harmonic transition-state theory on rev-vdW-DF2 run on reaction AlH3(N(CH3)3)* → AlH3* + N(CH3)3* on Ru(0001) precovered with 1.3 hfac per nm², 1.59 nm² cell, hfac: hexafluoroacetylacetonate (remark: this method missed its lab check on clean surfaces' barriers; may be too fast, as any rise to the separated fragments isn't counted) finished: log10(sr) at 300 °C, with sr the reactive sticking coefficient without blocking by the layer = 0.0